First-principles data

iridium (Ir) (space group Fm-3m), (111) cleavage through a layer of substitutional Ta on Ir sites, Γ_Ta = 3.91 nm⁻² (1 per 4 primitive 2D cells), cell charge q = 0, cleaved between atomic planes spaced by 2.22 Å; RPBE on rescaled r2SCAN geometries (remark: not checked against measurements); change in rigid work of separation per Ta atom relative to the pure crystal: 0.52 eV; maximum traction under rigid separation (estimated at the r2SCAN peak-traction opening): 38.2 GPa; relative change in peak traction compared with the pure crystal, estimated at the r2SCAN peak opening: 2.3 %